Computed values

When an H atom (of a hydroxyl; nearest O at 0.981 and 1.83 Å; its O has Zn at 1.93 Å (which has 4 O), Ga at 1.96 Å (5 O)) at interstitial H (charge -1; as a hydroxyl; nearest metals Ga at 2.4 Å, Zn at 2.5 Å, Zn at 2.5 Å, Zn at 2.9 Å and Ga at 3.1 Å) in low-density a-InGaZnO₄ (ρ = 5.53 g/cm³) is calculated with r2SCAN (remark: such values missed their lab check, which had only other elements; a learned potential made the glass; it may ionize in a larger cell; metals trap two of the electrons, and in HSE06 such forms are almost never as stable as charge +1; includes a lasting rearrangement of the glass), the ²H NMR quadrupolar coupling parameter C_Q is 0.238 MHz and the η (EFG) is 0.06.